At the r²SCAN level, the H_N defect in beta-Si3N4 (space group #176) (N 2c site on the threefold axis, neutral charge state, H relaxed off-site) shows a distance from H to Si (the nearest Si among the neighbors of H and of its starting site) of 1.42 Å, a distance from H to Si (the 2nd nearest Si among the neighbors of H and of its starting site) of 2.04 Å, a distance from H to Si (the 3rd nearest Si among the neighbors of H and of its starting site) of 2.14 Å, a distance from H to N (the nearest N among the neighbors of H and of its starting site) of 2.40 Å and a distance from H to N (the 2nd to 3rd nearest N among the neighbors of H and of its starting site) of 2.48 Å.
According to HSE06, the H_C defect in zinc blende SiC (charge state 0, 1 unpaired spin, H displaced from the lattice site) (remark: from a small supercell, whose images affect the defect strongly) has a distance from H to Si (the 2 nearest Si among the neighbors of H and of its starting site) of 1.63 Å, a stretching force constant between H and Si (the 2 nearest Si among the neighbors of H and of its starting site) of 2.6 eV/Å², a distance from H to Si (the 3rd to 4th nearest Si among the neighbors of H and of its starting site) of 2.51 Å and a stretching force constant between H and Si (the 3rd to 4th nearest Si among the neighbors of H and of its starting site) of 0.7 eV/Å².
According to r²SCAN, the H_i defect in Si-I (in the q = -1 charge state) has a distance from H to Si (the nearest Si) of 1.71 Å, a stretching force constant between H and Si (the nearest Si) of 1.8 eV/Å², a distance from H to Si (the 2nd to 4th nearest Si) of 2.48 Å, a stretching force constant between H and Si (the 2nd to 4th nearest Si) of -0.7 eV/Å², a distance from H to Si (the 5th to 7th nearest Si) of 2.61 Å and a stretching force constant between H and Si (the 5th to 7th nearest Si) of 0.9 eV/Å².